First-principles data

crystal & space group & case & experiment & method & remark & result \\
\hline
rock salt MgO & - & temperature: 300 & thermal conductivity = 36 W/(m K) (approximate value) & HSE & - & highest principal lattice thermal conductivity at 300 K from the Peierls–Boltzmann equation with the HSE06 hybrid functional 54.30 W/(m K); isotropic average of κl at 300 K in the absence of isotopic disorder (HSE06 Boltzmann transport calculation) 60.98 W/(m K); HSE06-BTE ratio of four-phonon to total scattering for heat-conducting modes at T = 300 K 10.5 %; phonon MFP at 50% of cumulative κL at 300 K from the HSE06 Boltzmann transport equation 43.5 nm; BTE-calculated a-axis lattice thermal conductivity κL at T = 300 K at the HSE06 level 54.30 W/(m K); lattice thermal conductivity along the b axis at 300 K from the Boltzmann transport equation with HSE06 54.30 W/(m K) \\
AgGaGe2AsP3 & P1, No. 1 & temperature: 300, grain: 50 & - & HSE & - & highest principal lattice thermal conductivity at 300 K from the Peierls–Boltzmann equation with the HSE06 hybrid functional 16.47 W/(m K); isotropic average of κl at 300 K in the absence of isotopic disorder (HSE06 Boltzmann transport calculation) 15.23 W/(m K); HSE06-BTE ratio of four-phonon to total scattering for heat-conducting modes at T = 300 K 8.9 %; phonon MFP at 50% of cumulative κL at 300 K from the HSE06 Boltzmann transport equation 306.5 nm; BTE-calculated a-axis lattice thermal conductivity κL at T = 300 K at the HSE06 level 15.18 W/(m K); lattice thermal conductivity along the b axis at 300 K from the Boltzmann transport equation with HSE06 16.30 W/(m K) \\
TiGeO4 & Cmmm & temperature: 300 & - & HSE & - & highest principal lattice thermal conductivity at 300 K from the Peierls–Boltzmann equation with the HSE06 hybrid functional 27.17 W/(m K); isotropic average of κl at 300 K in the absence of isotopic disorder (HSE06 Boltzmann transport calculation) 18.93 W/(m K); HSE06-BTE ratio of four-phonon to total scattering for heat-conducting modes at T = 300 K 6.7 %; phonon MFP at 50% of cumulative κL at 300 K from the HSE06 Boltzmann transport equation 25.8 nm; BTE-calculated a-axis lattice thermal conductivity κL at T = 300 K at the HSE06 level 13.64 W/(m K); lattice thermal conductivity along the b axis at 300 K from the Boltzmann transport equation with HSE06 15.13 W/(m K) \\
Ba2AuAs & Fm-3m & temperature: 300 & - & HSE & - & highest principal lattice thermal conductivity at 300 K from the Peierls–Boltzmann equation with the HSE06 hybrid functional 0.92 W/(m K); isotropic average of κl at 300 K in the absence of isotopic disorder (HSE06 Boltzmann transport calculation) 0.92 W/(m K); HSE06-BTE ratio of four-phonon to total scattering for heat-conducting modes at T = 300 K 14.8 %; phonon MFP at 50% of cumulative κL at 300 K from the HSE06 Boltzmann transport equation 3.7 nm; BTE-calculated a-axis lattice thermal conductivity κL at T = 300 K at the HSE06 level 0.92 W/(m K); lattice thermal conductivity along the b axis at 300 K from the Boltzmann transport equation with HSE06 0.92 W/(m K) \\
CuBe2BSe4 & I-42m, No. 121 & temperature: 300 & - & HSE & - & highest principal lattice thermal conductivity at 300 K from the Peierls–Boltzmann equation with the HSE06 hybrid functional 18.80 W/(m K); isotropic average of κl at 300 K in the absence of isotopic disorder (HSE06 Boltzmann transport calculation) 20.13 W/(m K); HSE06-BTE ratio of four-phonon to total scattering for heat-conducting modes at T = 300 K 7.5 %; phonon MFP at 50% of cumulative κL at 300 K from the HSE06 Boltzmann transport equation 185.5 nm; BTE-calculated a-axis lattice thermal conductivity κL at T = 300 K at the HSE06 level 18.22 W/(m K); lattice thermal conductivity along the b axis at 300 K from the Boltzmann transport equation with HSE06 18.22 W/(m K) \\
CuCmO2 & P63/mmc & temperature: 300, grain: 50 & - & HSE & without scattering by spins & highest principal lattice thermal conductivity at 300 K from the Peierls–Boltzmann equation with the HSE06 hybrid functional 15.55 W/(m K); isotropic average of κl at 300 K in the absence of isotopic disorder (HSE06 Boltzmann transport calculation) 13.78 W/(m K); BTE-calculated a-axis lattice thermal conductivity κL at T = 300 K at the HSE06 level 12.86 W/(m K); lattice thermal conductivity along the b axis at 300 K from the Boltzmann transport equation with HSE06 12.86 W/(m K); phonon thermal conductivity along c at 300 K from Boltzmann transport calculations with the HSE06 hybrid functional 15.55 W/(m K) \\
B8 MgTe & - & temperature: 300 & - & HSE & - & highest principal lattice thermal conductivity at 300 K from the Peierls–Boltzmann equation with the HSE06 hybrid functional 3.28 W/(m K); isotropic average of κl at 300 K in the absence of isotopic disorder (HSE06 Boltzmann transport calculation) 2.57 W/(m K); HSE06-BTE ratio of four-phonon to total scattering for heat-conducting modes at T = 300 K 8.6 %; phonon MFP at 50% of cumulative κL at 300 K from the HSE06 Boltzmann transport equation 11.9 nm; BTE-calculated a-axis lattice thermal conductivity κL at T = 300 K at the HSE06 level 2.17 W/(m K); lattice thermal conductivity along the b axis at 300 K from the Boltzmann transport equation with HSE06 2.17 W/(m K) \\
La4Ti3O12 & R-3 & temperature: 300 & - & HSE & - & highest principal lattice thermal conductivity at 300 K from the Peierls–Boltzmann equation with the HSE06 hybrid functional 2.72 W/(m K); isotropic average of κl at 300 K in the absence of isotopic disorder (HSE06 Boltzmann transport calculation) 2.60 W/(m K); HSE06-BTE ratio of four-phonon to total scattering for heat-conducting modes at T = 300 K 13.0 %; phonon MFP at 50% of cumulative κL at 300 K from the HSE06 Boltzmann transport equation 19.0 nm; BTE-calculated a-axis lattice thermal conductivity κL at T = 300 K at the HSE06 level 2.72 W/(m K); lattice thermal conductivity along the b axis at 300 K from the Boltzmann transport equation with HSE06 2.72 W/(m K) \\
NaNi2O4 & P21/m, No. 11 & temperature: 300 & - & HSE & without scattering by spins, k-mesh untested & highest principal lattice thermal conductivity at 300 K from the Peierls–Boltzmann equation with the HSE06 hybrid functional 25.49 W/(m K); isotropic average of κl at 300 K in the absence of isotopic disorder (HSE06 Boltzmann transport calculation) 14.94 W/(m K); BTE-calculated a-axis lattice thermal conductivity κL at T = 300 K at the HSE06 level 15.02 W/(m K); lattice thermal conductivity along the b axis at 300 K from the Boltzmann transport equation with HSE06 25.49 W/(m K); phonon thermal conductivity along c at 300 K from Boltzmann transport calculations with the HSE06 hybrid functional 3.91 W/(m K) \\
K2YHf2O2N3 & R-3m, No. 166 & temperature: 300 & - & HSE & - & highest principal lattice thermal conductivity at 300 K from the Peierls–Boltzmann equation with the HSE06 hybrid functional 13.70 W/(m K); isotropic average of κl at 300 K in the absence of isotopic disorder (HSE06 Boltzmann transport calculation) 10.10 W/(m K); HSE06-BTE ratio of four-phonon to total scattering for heat-conducting modes at T = 300 K 11.3 %; phonon MFP at 50% of cumulative κL at 300 K from the HSE06 Boltzmann transport equation 17.4 nm; BTE-calculated a-axis lattice thermal conductivity κL at T = 300 K at the HSE06 level 13.70 W/(m K); lattice thermal conductivity along the b axis at 300 K from the Boltzmann transport equation with HSE06 13.70 W/(m K) \\
AgBe2AlO4 & R-3m, No. 166 & temperature: 300 & - & HSE & - & highest principal lattice thermal conductivity at 300 K from the Peierls–Boltzmann equation with the HSE06 hybrid functional 81.13 W/(m K); isotropic average of κl at 300 K in the absence of isotopic disorder (HSE06 Boltzmann transport calculation) 63.69 W/(m K); HSE06-BTE ratio of four-phonon to total scattering for heat-conducting modes at T = 300 K 7.3 %; phonon MFP at 50% of cumulative κL at 300 K from the HSE06 Boltzmann transport equation 39.2 nm; BTE-calculated a-axis lattice thermal conductivity κL at T = 300 K at the HSE06 level 81.13 W/(m K); lattice thermal conductivity along the b axis at 300 K from the Boltzmann transport equation with HSE06 81.13 W/(m K) \\
NaCuO2 & C2/m, No. 12 & temperature: 300 & - & HSE & - & highest principal lattice thermal conductivity at 300 K from the Peierls–Boltzmann equation with the HSE06 hybrid functional 38.24 W/(m K); isotropic average of κl at 300 K in the absence of isotopic disorder (HSE06 Boltzmann transport calculation) 16.81 W/(m K); HSE06-BTE ratio of four-phonon to total scattering for heat-conducting modes at T = 300 K 17.0 %; phonon MFP at 50% of cumulative κL at 300 K from the HSE06 Boltzmann transport equation 19.7 nm; BTE-calculated a-axis lattice thermal conductivity κL at T = 300 K at the HSE06 level 4.86 W/(m K); lattice thermal conductivity along the b axis at 300 K from the Boltzmann transport equation with HSE06 38.24 W/(m K) \\